First-principles data

Ba$_{2}$TlBi (space group Cmcm), spin-restricted | r2SCAN meta-GGA | formation enthalpy: -0.7 eV/atom
LiTe$_{3}$ (space group I4/mmm) | r²SCAN+rVV10 | formation enthalpy: -0.4 eV/atom
Ba$_{3}$SnO$_{3}$Te (space group P6$_{3}$mc) | r2SCAN meta-GGA | net magnetic moment μ: 0.0 μ_B/atom
CdCl2·2H2O (space group C2/m) | r²SCAN+D4 | net magnetic moment μ: 0.0 μ_B/atom